crystal	symmetry	case	method	remark	result
Co4Ag5Cu3	P3m1	Fe substituting for Cu (site 3 of 3), 16.7% Fe	PBEsol	-	near-Fermi-level density of states (DOS, window half-width ≈ 0.4 eV) 0.752 states/eV per atom; spin polarization near E_F -55.79 %; net spin magnetisation per cell 15.97 Bohr magnetons; max. atomic spin moment m_s 2.629 Bohr magnetons
SnPt2SSe5	P3m1	P substituting for S, 1 in 4	PET-MAD-S 1.6+D3(BJ) (machine-learned potential)	-	substitution energy 0.69 eV
HfNAt	Pmmn	ultrathin sheet, 1 monolayer	r2SCAN+rVV10	-	theoretical bandgap 1.55 eV
NiCu2Zn3	P-3m1	(10-10) surface, 3.5 Å film	PBEsol	-	E_vac − E_F 4.00 eV
(110) WAgCu surface	I4mm	13.5 Å slab	r2SCAN	-	theoretical bandgap 0.00 eV
(110) HfPdCuGa surface	F-43m	4.4 Å slab	r2SCAN+SOC	-	E_vac − E_F 4.21 eV
(001) Mg5ZnGa6 surface	Immm	6.3 Å slab	r2SCAN	-	nearest-neighbor distance averaged over all atoms 2.849 Å; slab thickness between the outermost nuclei 4.378 Å; closest atom–atom distance 2.771 Å
(100) ScZrSi surface	P4/nmm	16.0 Å slab	HSE06	-	near-Fermi-level density of states (DOS, window half-width ≈ 0.2 eV) 0.564 states/eV per atom
HfAt4	P-1	Vac_At^{0} (1-fold site), 30-atom supercell, Hf-rich conditions	PBEsol	doubtful: it includes the strain energy of another functional's geometry	ΔE_f 1.01 eV
ZrRu2Sn	Fm-3m	neutral Ru-on-Sn antisite, 32-atom cell, from the pure elements	TPSS	doubtful: it includes the strain energy of another functional's geometry	ΔE_f 3.33 eV
CuPbAsO4	P-1	O_i^{0}, calculated in a cell of 28 atoms	PBEsol	-	net spin magnetisation per cell 2 Bohr magnetons; max. atomic spin moment m_s 0.528 Bohr magnetons
Na5HCl4	C2/m	-	SevenNet-0+D3(BJ) (machine-learned potential)	-	B_0 27 GPa